Compound & System & Theory & Remark & Result \\
\hline
c-indium oxide & point defect B$_\text{In}$, off-center B at the In(C2) site, vacancy-interstitial-like geometry, charge-neutral, defect density 1e20 cm⁻³ & HSE06 (partly with r2SCAN force constants) + T-matrix and Boltzmann transport & the same calculation in r2SCAN missed its lab check & 200 K lattice thermal conductivity 12.5 W/mK; 400 K lattice thermal conductivity 6.93 W/mK; 600 K lattice thermal conductivity 5.09 W/mK \\
gaseous SiH2FI & name: fluoroiodosilane & ωB97M-V//ωB97X-D3(BJ) & - & IP_vert 10.03 eV; adiabatic ionisation energy 9.68 eV \\
diffusion of the Si self-interstitial along the coincidence interface of Pnma NiSi(010) with two sheets of graphene & graphene strained by 2.4% and 1% to fit a 4:21 surface-cell match at 12.6° rotation & rev-vdW-DF2 & the same calculation in r2SCAN missed its lab check; an idealized interface; the defect's lowest form includes an antisite, and might come apart & energy change on moving the defect from bulk NiSi to the boundary (negative if energetically favourable) -2.73 eV \\
Si0.5Ge0.5(100)-(2×1), with one F on each dimer atom & etch step (*Si)2(*SiF)GeF + HF(g) → (*Si)(*SiF)GeF2 + *SiH (HF breaking the Ge-Si back bond), at a site where one Ge atom starts bonded to F at 1.74, Si at 2.40, Si at 2.41, Si at 2.46 Å, 1.22 nm² cell & rev-vdW-DF2//r2SCAN+rVV10 & r2SCAN+rVV10 missed its lab check on barriers; one random arrangement of the alloy & E(TS) − E(adsorbed state) 1.73 eV; transition state energy with respect to the separated reactants 1.24 eV; reverse barrier 1.17 eV \\